MoRh (space group P4/mmm); PBEsol (remark: without LO-TO splitting); top zone-centre optical mode: 193 cm⁻¹
RbCuS (space group P63/mmc); HSE03 (remark: without LO-TO splitting); top zone-centre optical mode: 222 cm⁻¹